TlBa2Cr2F11 (space group I4/mmm); r2SCAN+U; n(Cr 3d) per atom summed over filled states: 3.9; occupied Cr 3d band center relative to the valence band maximum: -1.98 eV; n(F 2p) per atom summed over filled states: 5.7; occupied F 2p band center relative to the valence band maximum: -3.47 eV
Nb$_3$CoAl$_3$Si$_2$ (space group P$\bar{6}$2m, no. 189); DFT (r2SCAN); mean atomic volume: 14.6 Å³/atom
YSc$_2$Pd$_2$ (space group P4/mbm, no. 127); DFT (r2SCAN); ⟨q$_{Bader}$⟩(Y): 1.06 e; ⟨q$_{Bader}$⟩(Sc): 1.49 e; ⟨q$_{Bader}$⟩(Pd): -2.02 e
Ca$_2$Ag$_7$ (space group Cmcm, no. 63); DFT (r2SCAN); absorptive part of the interband relative permittivity at 3 eV: 2.6; absorptive part of the interband relative permittivity at 5 eV: 4.1
Ti$_2$AgSn (space group P4/mmm, no. 123); DFT (r2SCAN); real part of the dielectric constant at a wavelength of 633 nm: 3.3; imaginary permittivity ε″ at 633 nm: 19
Ti$_3$Pd$_4$Zn$_4$ (space group Immm, no. 71); DFT (r2SCAN); average atomic basin volume of titanium from Bader analysis: 10.3 Å³; average atomic basin volume of palladium from Bader analysis: 19.2 Å³; average atomic basin volume of zinc from Bader analysis: 13.8 Å³
CaPd$_2$In (space group P6$_3$/mmc, no. 194); DFT (r2SCAN); absorptive part of the interband relative permittivity at 0.5 eV: 95; absorptive part of the interband relative permittivity at 0.75 eV: 29; absorptive part of the interband relative permittivity at 1 eV: 11; absorptive part of the interband relative permittivity at 1.25 eV: 5.9; absorptive part of the interband relative permittivity at 1.5 eV: 5.1; absorptive part of the interband relative permittivity at 2 eV: 7.4
TiV$_2$Se$_4$S$_2$ (space group P3m1, no. 156); r2SCAN+rVV10; ⟨q$_{Bader}$⟩(Ti): 1.78 e; ⟨q$_{Bader}$⟩(V): 1.36 e; ⟨q$_{Bader}$⟩(Se): -0.67 e; ⟨q$_{Bader}$⟩(S): -0.91 e
Rb2Li2ThS4 (space group C2/m); r2SCAN + spin-orbit coupling; spin-splitting energy ΔE (VB): 0.00 meV; valence-band spin-splitting constant: 0.00 eV Å; CB spin splitting: 0.00 meV; conduction-band spin-splitting coefficient α: 0.00 eV Å
SnSbS2Cl (space group P21/m); r2SCAN+rVV10; ΔH$_f$: -0.57 eV/atom
AgPdPtF$_6$ (space group P4$_2$nm, no. 102); DFT (r2SCAN); valence-band hole effective mass within the ab plane: 1.6 m₀; hole effective mass along c: 21 m₀
Rb$_3$U$_2$NpO$_9$ (space group P$\bar{3}$m1, no. 164); r2SCAN+U; net magnetic moment μ: 0.00 μB/atom
SrAl3(BO3)4 (space group R32); DFT (r2SCAN); electric field gradient V$_{zz}$ at Sr: -2.85 ×10²¹ V/m²; η of the EFG at Sr: 0.00; magnitude of the Sr quadrupole coupling constant: 21.0 MHz; frequency of the uppermost Sr NQR line: 3.50 MHz; electric field gradient V$_{zz}$ at Al: 1.26 ×10²¹ V/m²; η of the EFG at Al: 0.02
Na$_2$Li$_2$NiF$_6$ (space group P$\bar{3}$1m, no. 162); r2SCAN+U; mean atomic volume: 10.6 Å³/atom
AgAu$_{15}$In$_4$ (space group P4/mmm, no. 123); DFT (r2SCAN); mean atomic volume: 18.2 Å³/atom
CaTa$_2$N$_4$ (space group Cmcm, no. 63); r2SCAN shifted to the HSE06 gap; theoretical absorption onset relative to the band gap: 0.52 eV; lowest photon energy with direct absorption coefficient α$_{dir}$ ≥ 10 μm⁻¹: 2.31 eV; optical absorption coefficient for vertical transitions at a wavelength of 589 nm: 5.3 per μm; maximum theoretical PV efficiency for a 0.5-micrometer-thick absorber (direct absorption only): 18.0 %
Tl$_2$Al$_2$O(PO$_4$)$_2$ (space group P$\bar{1}$, no. 2); DFT (r2SCAN); ΔE$_{hull}$: 18 meV atom⁻¹; cohesive energy (E$_{coh}$): 5.40 eV/atom; mass per unit volume: 4.82 g/cm³; ΔE$_f$ with SOC: -2.460 eV/atom
MnTiV$_4$O$_{12}$ (space group C2, no. 5); r2SCAN+U; conduction-band effective mass: 2.80 m₀
Ca2Mn(BO3)2 (space group C2/m); r2SCAN+U; ΔH$_f$: -2.91 eV/atom
ZrCo$_4$Zn$_8$ (space group I4/mmm, no. 139); DFT (r2SCAN); n(Zr 4d) per atom summed over filled states: 3.6; barycentre of the filled part of the Zr 4d band referenced to the Fermi energy: -2.17 eV; n(Co 3d) per atom summed over filled states: 8.0; barycentre of the filled part of the Co 3d band referenced to the Fermi energy: -2.30 eV; n(Zn 3d) per atom summed over filled states: 10; barycentre of the filled part of the Zn 3d band referenced to the Fermi energy: -7.49 eV
Mg$_2$Ga$_2$SeS$_4$ (space group P$\bar{3}$m1, no. 164); r2SCAN+rVV10; conduction-band effective mass parallel to the ab plane: 0.19 m₀; effective electron mass in the c direction: 0.41 m₀
Y$_3$CoSn$_2$ (space group Pnma, no. 62); DFT (r2SCAN); Fermi-level DOS projected onto Y 4d orbitals (per eV per Y atom): 0.61; Fermi-level DOS projected onto Co 3d orbitals (per eV per Co atom): 0.67; Fermi-level DOS projected onto Sn 5s orbitals (per eV per Sn atom): 0.007; Fermi-level DOS projected onto Sn 5p orbitals (per eV per Sn atom): 0.18
Rb3PuO4 (space group P2/c); r2SCAN+U; saturation magnetization: 0.22 T
Tl$_2$UZr$_2$Se$_6$ (space group C2/m, no. 12); r2SCAN+rVV10; electric field gradient V$_{zz}$ at Tl: -7.31 ×10²¹ V/m²; η of the EFG at Tl: 0.17; electric field gradient V$_{zz}$ at Zr: -2.20 ×10²¹ V/m²; η of the EFG at Zr: 0.28; magnitude of the Zr quadrupole coupling constant: 9.37 MHz; frequency of the uppermost Zr NQR line: 2.77 MHz